Computed values

[HSE06] HfSiO4 in I41/amd, vanadium (V, which isn't a vacancy) on Hf's site, charge -2, spin 3/2, about C2v symmetry, nucleus: O with 1 Si at 1.59 Å and 1 Hf at 2.00 Å, 2.74 Å from the atom with the most spin, mean of 2 alike: principal component of A(¹⁷O) with the smallest absolute value = -4.80 MHz, oxygen-17 hyperfine interaction tensor eigenvalue with the middle absolute value = -4.80 MHz, principal component of A(¹⁷O) with the largest absolute value = -7.64 MHz, core-polarisation term of the isotropic ¹⁷O HFCC = 0.35 MHz
[rev-vdW-DF2] pristine (110) face of RuO₂, ordered monolayer of the phosphonic acid C8H19O3P (R-PO(OH)2 → RPO3H* + H*, R = octyl, H* on a surface anion) (remark: not checked against measurements; r2SCAN+rVV10's magnetism here may be an artefact; a small difference, which magnifies errors; at one density or more, not every molecule is bonded to the surface; at one density or more, protons moved, so the layer isn't quite the equation's product; at one density or more, without spin, though the layer may be magnetic): grafting energy per additional molecule between grafting densities of 3.40 and 5.10 nm⁻² (negative = favourable) = -1.8 eV
[RPBE//r2SCAN+rVV10] amorphous HfO₂ with 6.7×10¹⁴ OH/cm², reaction O-Hf(NEtMe)3* + H2O → O-Hf(NEtMe)2(OH)* + HNEtMe (co-reactant's ligand exchange; following O-H* + Hf(NEtMe)4 → O-Hf(NEtMe)3* + HNEtMe; the grafted Hf is bonded to two O and one OH of the surface), 1.19 nm² cell (remark: not checked against measurements; one patch of a glass that a learned potential made; the reference surface relaxed to a lower form): energy of adsorption before reaction, with negative values for bound states = -0.29 eV, reaction energy from separated reactants to separated products = -1.50 eV, energy of the separated products relative to the separated reactants, at the best site found = -1.36 eV, product-complex energy relative to the separated reactants (products adsorbed, not yet desorbed) = -0.40 eV, desorption energy of the gaseous product = -1.10 eV
[DD-PBE0 on HSE06 geometries] HfZrO4 in Pc, C on O's site next to N on O's site, polar orthorhombic phase, Hf and Zr in alternate (001) planes, charge 0, spin 1/2, on the O site with 2 Hf and 2 Zr at a mean 2.19 Å and the O site with 2 Hf and 2 Zr at a mean 2.19 Å, about C1 symmetry, nucleus: C with 1 N at 1.43 Å, 2 Zr at 2.19 to 2.20 Å and 2 Hf at 2.38 to 2.60 Å, part of the defect and with the most spin: carbon-13 contact hyperfine coupling = 39.6 MHz, axial component b of the carbon-13 hyperfine tensor (A∥ = a + 2b) = 49.3 MHz, net spin within the atom's Voronoi cell = 0.529 electrons
[r2SCAN+rVV10] Ir(111), with a quarter layer of O in fcc hollows (2×2), surface Ir atom (bonded to 9 Ir, and to C of the adsorbate; 1.1 Å below the adsorbate-free surface's top heavy atom) beside intact adsorbed dicobalt hexacarbonyl tert-butylacetylene, coverage 0.98 per nm² (remark: at best metastable, as a reacted form is lower): min. Ir-Ir bond distance = 2.71 Å, d_max(Ir–Ir) = 2.79 Å, Ir–C bond length to the adsorbate = 2.01 Å
[LDA on PBEsol geometries] cubic CoSi in #198, random distribution of interstitial carbon, 3.1 per 100 lattice sites, begun with parallel moments (remark: the interstitials may not be on their most stable site): average magnitude of the atomic magnetic moments = 0.00 μB, maximum absolute atomic magnetic moment = 0.00 μB
[r2SCAN+rVV10] α-cristobalite SiO₂(101) with 4.9 Q³ silanols/nm², C atom (in C4H11GaN2; bonded to 2 H and N) of the adsorbed product of the step O-Ga(NMe2)2* + H → O-Ga(NMe2)(NMeCH2)* + H2 (earlier: Ga(NMe2)3 monomer binds at O-H and loses NMe2 as HNMe2), coverage 0.61 per nm² (remark: the product may have lower forms): smallest bonded C–H distance = 1.08 Å, longest C-H bond distance = 1.09 Å, bond length d(C-N) = 1.38 Å, vertical distance above the highest heavy atom of the adsorbate-free surface = 1.5 Å
[r²SCAN] amorphous In-Ga-Zn-O (In:Ga:Zn = 1:1:4), O atom (bonded to 4 Zn; 3.85 Å from the defect) at interstitial H (charge -1; as a hydroxyl; nearest metals Zn at 2.3 Å, Zn at 2.5 Å, Zn at 2.5 Å, Zn at 2.6 Å and Zn at 2.9 Å) (remark: such values missed their lab check; a learned potential made the glass; metals trap two of the electrons, and in HSE06 such forms are almost never as stable as charge +1; includes a lasting rearrangement of the glass): oxygen-17 quadrupolar coupling C_Q = 2.79 MHz, η (EFG) = 0.33
[HISS] beta-Ga₂O₃, Ir_Ga defect, on the Ga site with 6 O neighbours at a mean 2.00 Å, net spin 1 μB at charge +1 and 0 μB at charge 0 (remark: the host also self-traps holes; such values missed their lab check): vertical transition energy for radiative hole capture, initial charge state 0 = 1.96 eV, vertical optical ionization energy, hole to the valence band, initial charge state +1 = 3.69 eV
[r²SCAN] amorphous Ga-Zn mixed oxide with a molar Ga-to-Zn ratio of 5:1, O atom (bonded to 2 Ga; 2.50 Å from the defect) at an O vacancy (charge +2; the missing O was bonded to 3 Ga; nearest metals Ga at 2.0 Å, Ga at 2.1 Å, Ga at 2.7 Å, Ga at 2.7 Å and Zn at 3.2 Å) (remark: such values missed their lab check; a learned potential made the glass; the sign means little, as η is near 1): oxygen-17 quadrupolar coupling C_Q = -4.58 MHz, η (EFG) = 0.92
[r2SCAN+rVV10 on rescaled r2SCAN geometries] hexagonal NbSi₂ in #180, V_Si–P complex (remark: not checked against measurements): common logarithm of the vacancy content per matrix atom that puts half of the P in P–vacancy complexes at 100 °C = -77.8, common logarithm of the vacancy content per matrix atom that puts half of the P in P–vacancy complexes at 400 °C = -43.5, common logarithm of the vacancy content per matrix atom that puts half of the P in P–vacancy complexes at 800 °C = -27.6
[ωB97M-V/SMD//B3LYP-D4] HF₂⁻-induced splitting of the Zr–O bond in a water-solvated zirconium silicate cluster (Zr(OSiH₃)₂(OH)-OSiH₃), 3 further explicit waters, etchant at 1 mol/L, a path on which the metal first binds the new group (remark: this method missed its lab check; the change with temperature is unreliable; another path, with a much lower barrier, may be taken instead; the metal has fewer neighbors than in many solids, so may react far more easily than its film; the metal may hold too few waters; ωB97M-V's barriers on metals are below measured ones; forms with a further bridge, which can be much lower, were left out): maximum Gibbs energy rise from the reactants or any minimum to a later transition state at 80 °C = 59.2 kJ/mol, log₁₀(k_TST/s⁻¹) per bond (80 °C, [etchant] = 1 M) = 4.1
[LDA] antipolar orthorhombic (Pbca) HfO2 with Y on 12.5% of the cation sites and W on 6.25% of the cation sites, stress-free, one quasi-random Hf26Y4W2O64 cell (remark: not checked against measurements): short lattice constant of the pseudocubic cell = 4.980 Å, pseudocubic lattice parameter bpc, with apc ≤ bpc ≤ cpc = 5.030 Å, longest pseudocubic lattice parameter = 5.197 Å
[DD-PBE0 on HSE06 geometries] GaAs, V_Ga-Te_As associate, charge 0, spin 1, about C3v symmetry, nucleus: As with 4 Ga at 2.45 to 2.47 Å, 4.11 Å from the atom with the most spin, mean of 3 alike (remark: the ground state is unsure; probably depends on the cell's size): eQV_zz/h at the ⁷⁵As nucleus = 7.32 MHz, net spin within the atom's Voronoi cell = 0.031 electrons
[r²SCAN] tetragonal WSi₂ in #139, solute Sb atoms, rich limits set by the pure elements or spontaneous vacancies, ignoring other compounds (remark: this method missed its lab check; may not be converged with the cell's size; this route is in doubt): activation energy for Si-vacancy-mediated diffusion at equilibrium under W-rich conditions, referenced to the most stable site = 1.53 eV, activation energy for Si-vacancy-mediated diffusion at equilibrium under Si-rich conditions, referenced to the most stable site = 1.99 eV
[rev-vdW-DF2//r2SCAN+rVV10] clean tantalum (110) surface, reaction Cl* + AlMe2* → AlMe2Cl (ligand's removal by a reducing agent's fragment; following AlMe2Cl → AlMe2* + Cl*; the grafted Al is bonded to four Ta of the surface), 1.23 nm² cell (remark: not checked against measurements; the starting surface has a lower form): ΔE to the non-interacting products (reaction energy) = 2.73 eV
[r²SCAN] cubic IrAl in #221, Mo diffusing by the vacancy mechanism, on Ir's site, paired with a vacancy of Ir (remark: not checked against measurements; the ideal crystal is unstable in this method; may not be converged with the cell's size; a structure wasn't relaxed in its final electronic state): impurity–vacancy binding energy (positive if attractive) = -0.40 eV
[optB88-vdW//rev-vdW-DF2] the reaction Ru(C6H6)(chd)* + O* → Ru(cyclo[CH2CHCHCHCHCH])(C6H6)* + OH* on Ru(10-15) precovered with 5.9 O per nm², 1.69 nm² cell, chd: 1,3-cyclohexadiene (remark: the same calculation in rev-vdW-DF2 missed its lab check on clean surfaces' barriers; the barrier may be far too high, as the path may not begin at the reactant's lowest pose; the layer rearranges into a higher form than its reference, and a lower one may exist; the search may have missed a lower arrangement of the layer; the clean surface's cell may differ in width; it binds differently on the clean surface): transition-state energy relative to that on the clean surface, both referenced to the gas phase = 1.25 eV
[DD-r2SCAN] rutile GeO₂, Ge-site vanadium, net spin 1 μB at charge 0 and 2 μB at charge -1 (remark: such values missed their lab check): lattice relaxation energy in charge state 0, starting from the relaxed structure of charge state -1 = 0.94 eV, electron–phonon coupling strength (Huang–Rhys factor) in charge state 0, from the geometry of charge state -1 = 11, energy of the effective phonon mode at charge 0, 1D configuration coordinate for the 0/-1 transition = 81 meV, lattice relaxation energy in charge state -1, starting from the relaxed structure of charge state 0 = 0.95 eV, electron–phonon coupling strength (Huang–Rhys factor) in charge state -1, from the geometry of charge state 0 = 11, energy of the effective phonon mode at charge -1, 1D configuration coordinate for the 0/-1 transition = 80 meV
[DD-PBE0 on HSE06 geometries] monoclinic ZrO₂ in #14, V_O-Ta_Zr associate, charge 0, spin 1/2, on the O site with 4 Zr at a mean 2.21 Å, about C1 symmetry, nucleus: Zr with 7 O at 2.04 to 2.27 Å, 3.58 Å from the atom with the most spin (remark: hardly checked against measurements for such a metal; the isotropic part is numerically unsure by about 3 MHz; the isotropic part lacks core polarization): ⁹¹Zr isotropic hyperfine coupling constant = -5.42 MHz
[RPBE] S segregated to the coincidence interface between W(001) and TiN(001), one solute atom per 0.80 nm², matched at 8:9 surface cells, rotated by 45°, TiN strained by -0.2% and -0.2% (remark: the same calculation in r2SCAN missed its lab check; an idealized interface, with no sites tried inside the TiN): Δ(2γ_int) per solute atom in the Rice-Wang model, solute on the W fracture surface (negative = embrittling) = -2.72 eV
[PBEsol ΔSCF on r2SCAN+rVV10 geometries] hydroxylated hexagonal La2O3(0001), with 10.0 OH per nm², O atom (in HO2; bonded to H and O, and to La of the surface; donating an H bond to O) of the adsorbed product of the step OH* + H2O2 → OOH* + H2O, coverage 0.83 per nm² (remark: its lab check passed, but had no case like this; one of several forms of this termination; the surface is metastable, as it has a lower form; the product may have lower forms; a little less sure, as it converged slowly): binding energy Eb of the oxygen 1s level with respect to the vacuum level of the surface without adsorbates (calibrated to one measured line) = 536.52 eV
[r²SCAN] AlAs, Hᵢ-V_Al associate, charge 0, C3v symmetry, local vibrational mode: the highest of 2, mainly a stretch of As-H (remark: the ground state's spin is unsure): H→D isotope shift of the defect's harmonic vibrational frequency = -639.4 cm^-1, ν(H)/ν(D) (harmonic, H → D at the defect) = 1.405
[RPBE//r2SCAN+rVV10] F-substituted β-Si₃N₄(0001) (6.0 F/nm² and 6.0 NH/nm² before substitution, 1.3 N/nm² removed, 3 F added per N removed), reaction N(surface) + 3 HF(g) → 3 F(surface) + NH3(g), 1.50 nm² cell (remark: not checked against measurements; a rebuilt layer, which a real surface needn't reach): average reaction energy from zero to this coverage = -2.11 eV, interval-averaged reaction energy (coverage from 0.7/nm² to the current coverage) = -2.11 eV
[r²SCAN] Al3Sc in Pm-3m, L12 structure, under a constant hydrostatic pressure of 8 GPa, in tension along [100], other stresses relaxed, stress and strain counted from the hydrostatic state: tensile Cauchy stress σ at a strain of 1% = 2.29 GPa, tensile Cauchy stress σ at a strain of 2.5% = 5.57 GPa, tensile Cauchy stress σ at a strain of 5% = 10.5 GPa, tensile Cauchy stress σ at a strain of 7.5% = 14.7 GPa, tensile Cauchy stress σ at a strain of 10% = 18.0 GPa, tensile Cauchy stress σ at a strain of 12.5% = 20.1 GPa
[r2SCAN on HSE06 geometries] α-Al₂O₃ in #167, La_Al-Hf_Al associate, charge 0, spin 1/2, about C3 symmetry: net unpaired spin on all aluminum atoms combined = 0.02 electrons, net unpaired spin on all hafnium atoms combined = 0.51 electrons, net unpaired spin on all lanthanum atoms combined = 0.17 electrons, net unpaired spin on all oxygen atoms combined = 0.30 electrons
[HSE06] a Ga dangling bond (backed by three N) with added OH near the interface of SiO2 on the polar faces of GaN, 0.6 Å into the GaN from interface 1, the Ga face, (0001), of GaN against SiO2 (remark: one site in one model; the passivant also bonds to other atoms): total spin magnetization in charge state 0 = 0.00 μB
[LDA] a bilayer of ZrSSe (Se-Zr-S from the bottom) on SnS2 in AbC AcB stacking, sites lettered from the bottom, anions in capitals, strained to a common lattice (remark: not checked against measurements): theoretical electronic band gap = 0.3 eV
[GGA-PBEsol] OH-functionalized 4H-SiC(0001) with one group per top-layer Si atom, band of the Si-O stretch of OH bonded to Si (the higher in wavenumber of 2 such; one mode per cell) at the reacting site before the step O-H* + HfCl4 → O-HfCl3* + HCl, 1.0 nm² cell (remark: not checked against measurements; an idealized termination; rough, from few k-points): absolute IR intensity A per cell (E ∥ surface, both directions summed) = 37 km/mol
[collision-limit rate theory on CCSD(T)//ωB97X-D3(BJ)] ScCl₃ + PH₃ → Sc(PH₂)Cl₂ + HCl (gas-phase protonolysis) (remark: the same calculation in ωB97M-V missed its lab check on rates; no saddle was found, and the real rate may be far lower): upper-bound log₁₀[k∞(100 °C)/(cm³ molec⁻¹ s⁻¹)] = -30.3, upper-bound log₁₀[k∞(200 °C)/(cm³ molec⁻¹ s⁻¹)] = -25.6, upper-bound log₁₀[k∞(300 °C)/(cm³ molec⁻¹ s⁻¹)] = -22.5, upper-bound log₁₀[k∞(400 °C)/(cm³ molec⁻¹ s⁻¹)] = -20.4
[PBE0-D3(BJ)//ωB97X-D3(BJ)] gas-phase dissociative ionization e⁻ + Pt(NH2)(acac) → Pt(acac) + NH2⁺ + 2 e⁻, acac: acetylacetonato (remark: not checked against measurements): Eth (thermochemical, 0 K) = 14.70 eV
[DD-r2SCAN] bixbyite In2O3 in Ia-3, Zn on In's site next to a vacancy of In, on the In site with 6 O neighbours at a mean 2.18 Å and the In site with 6 O neighbours at a mean 2.19 Å, net spin 3 μB at charge +1 and 2 μB at charge 0 (remark: the same atoms are lower as another defect; the spin is unsure): donor level (+1/0) above Ev = 1.34 eV, donor level (+1/0) below Ec = 2.18 eV